Computed values

crystal & symmetry & case & theory & remark & result \\
\hline
hydroxylated alpha-Al₂O₃(11̄02), 4.1 terminal OH nm⁻² and 4.1 bridging OH nm⁻² & - & ordered monolayer of the aminosilane C10H17NSi (O-H* + R-SiMe2(NMe2) → O-SiMe2R* + HNMe2, R = phenyl) & optB88-vdW on rev-vdW-DF2 geometries & this kind of calculation missed its lab check & optimal packing density in terms of energy per molecule, comparing 2.05 and 2.74 2.05 molecules/nm² \\
hydroxylated monoclinic HfO2(-111), with 2.3 terminal OH and 2.3 bridging OH per nm² & - & N atom (bonded to 2 C and Hf; accepting an H bond from O; one of 2 alike) of intact adsorbed HfCp(NMe2)3, coverage 0.76 per nm² & PBEsol ΔSCF on r2SCAN+rVV10 geometries & not checked against measurements & N 1s core-level shift (CLS) vs. N bonded to 2 C and Hf in gas-phase CpHf(NMe2)3, averaged over 3 such atoms 0.21 eV \\
hexagonal InN (P63mc) in which Si substitutes for 2.78% of the In (dopant concentration 8.9×10²⁰ cm⁻³) & - & neutral dopants arranged periodically, fixed undoped r2SCAN cell, without spin-orbit interaction & HSE06 on r2SCAN geometries & this method missed its lab check & shift of the absorption onset to higher energy on filling the rigid bands of the undoped host with as many electrons 1.732 eV; optical mass for the same number of electrons added to the frozen bands of the undoped host 0.383 mₑ; bare plasma frequency ω_p of the pristine host under rigid-band n-type doping to the same carrier density 1.79 eV \\
Mo₂C (molybdenum carbide) & Pbcn & vacancy-mediated migration of potassium, Mo-site substitution plus Mo vacancy, a < c < b cell convention & PBEsol on r2SCAN geometries & not checked against measurements & solute–vacancy binding energy (positive = attractive) 2.46 eV \\
non-crystalline In–Ga–Zn oxide with [In]:[Ga]:[Zn] = 1:4:1 & - & Zn atom (bonded to 4 O; 3.14 Å from the defect) at an O vacancy (charge 0; the missing O was bonded to 3 Ga; nearest metals Ga at 1.2 Å, Ga at 1.7 Å, Ga at 3.0 Å, Zn at 3.1 Å and Ga at 3.5 Å) & DFT-r2SCAN & such values missed their lab check; a learned potential made the glass & ⁶⁷Zn C_Q -33.2 MHz; EFG asymmetry parameter η 0.62 \\
H-terminated Si(100)-(2×1) (one H per dimer atom) & - & band of the rock of CH3 bonded to Al (the lower in wavenumber of 2 such; 2 modes per cell) at the reacting site after the step Si-H* + AlMe3 → Si-AlMe2* + CH4, lateral cell size 1.2 nm² & DFT-PBEsol & not checked against measurements; the product may have lower forms; rough, from few k-points & infrared intensity per cell, sum of the two in-plane polarizations 44 km/mol \\
Ru & P6₃/mmc & In randomly substituted for Ru, 3.1 defects per 100 lattice sites & r2SCAN on PBEsol geometries & - & N(E_F) 0.79 states/(eV atom) \\
gaseous Sb(SiMe3)Cl2⁻ & - & doublet, anion of: dichloro(trimethylsilyl)antimony & ωB97X-D3(BJ) & - & ZPVE 3.097 eV \\